Computed values

Formula, System, Theory, Result
cluster of 4 Au atoms on Al(111), most stable three-dimensional or standing geometry, r2SCAN+rVV10, "min. d(Au–Au), intracluster 2.66 Å; min. distance to a surface aluminum atom 2.49 Å; net spin magnetisation of the cluster by Hirshfeld partitioning 0.0 Bohr magnetons; metal–support adhesion energy of the whole cluster, with the free cluster held in its adsorbed shape (positive if bound) 9.09 eV"
4-atom Au cluster on the bare GaN(10-10) surface, lowest-energy flat-lying configuration, r2SCAN+rVV10, "min. d(Au–Au), intracluster 2.57 Å; min. distance to a surface nitrogen atom 2.14 Å; cluster net charge from Bader analysis -0.27 e; net spin magnetisation of the cluster by Hirshfeld partitioning 0.0 Bohr magnetons; metal–support adhesion energy of the whole cluster, with the free cluster held in its adsorbed shape (positive if bound) 5.76 eV"